Computed values

Q: What does r²SCAN give for Y₂NiPtGa₄ (space group Amm2, no. 38)?
A: The unscreened free-carrier plasma energy ħω_p is 3.99 eV, the minimum principal-axis bare plasma energy ħω_p,min is 3.14 eV, the lowest plasmon energy ħω_pl is 14.23 eV, the −ε′/ε″ (633 nm) is 0.04, the total solar absorptance of an opaque surface is 45 % and the daylight transmittance of a 10 nm film is 24 %.

Task: estimate the r²SCAN result for iridium diboride (IrB₂) (space group Pmmn, no. 59).
Answer: calculated energy gap including spin-orbit interaction 0.00 eV

Q: What does r²SCAN give for Ba₂ZnIn₃ (space group Cm, no. 8)?
A: The ratio of absorption cross-section to particle volume for a small sphere suspended in water at wavelengths of 400 to 700 nm is 13 μm²/μm³ and the ratio of absorption cross-section to particle volume for a small sphere suspended in water at wavelengths of 700 to 1350 nm is 4.1 μm²/μm³.

Q: What does r2SCAN+rVV10 give for Nb3VTe8 (space group P-6m2)?
A: The minimum vanadium–tellurium bond distance d_min is 2.72 Å and the minimum niobium–tellurium bond distance d_min is 2.80 Å.

Q: What does r²SCAN give for cubic perovskite rubidium magnesium trifluoride (space group Pm-3m, no. 221)?
A: The 4p-projected electron count per Rb site in the occupied bands is 6.0, the occupied Rb 4p band centre relative to the VBM is -6.28 eV, the 2p-projected electron count per F site in the occupied bands is 5.8 and the occupied F 2p band centre relative to the VBM is -1.05 eV.

Q: What does r2SCAN+U shifted to the HSE06 gap give for Ni₃MoO₄(TeO₃)₂ (space group P2₁2₁2₁, no. 19)?
A: The zero-frequency electronic refractive index is 2.04, the ε_inf is 4.16, the n at 589 nm is 2.10, the long-wavelength Δn is 0.074, the birefringence at a wavelength of 589 nm is 0.083 and the Abbe number is 23.

Task: estimate the r2SCAN+rVV10 result for CsH2Te (space group Cmcm).
Answer: reflectance (λ = 450 nm) 24 %, reflectance (λ = 550 nm) 19 %, reflectance (λ = 633 nm) 12 % and reflectance (λ = 650 nm) 11 %

Task: estimate the r²SCAN result for LiBaNb₂O₆F (space group I-4m2, no. 119).
Answer: m* of holes parallel to the (001) plane 1.1 m_e

Q: What does HSE06 give for Na₅Li₃Ti₅O₁₄ (space group P1, no. 1)?
A: The calculated Eg^dir is 4.97 eV and the calculated energy gap including spin-orbit interaction is 4.88 eV.

Task: estimate the r²SCAN result for HoPaSi2O8 (space group I-4m2).
Answer: electron effective mass along c 7.5 m_e

Q: What does r2SCAN+rVV10 give for KAgY2Br8 (space group P2/m)?
A: The splitting of the top two valence bands is 0.53 eV.

Q: What does r2SCAN+rVV10 give for Tl2CdBr8 (space group C2/m)?
A: The 6s-projected electron count per Tl site in the occupied bands is 1.2, the occupied Tl 6s band centre relative to the VBM is -5.94 eV, the 6p-projected electron count per Tl site in the occupied bands is 1.4, the 4d-projected electron count per Cd site in the occupied bands is 10, the occupied Cd 4d band centre relative to the VBM is -7.27 eV and the 4p-projected electron count per Br site in the occupied bands is 5.3.